Calculated properties

At the r2SCAN level, rhombohedral cesium cyanide (#160) shows an enthalpy of formation of -0.44 eV per atom. When CsCN (Pm-3m) is measured, the formation enthalpy is -121 kJ/mol (298.15 K).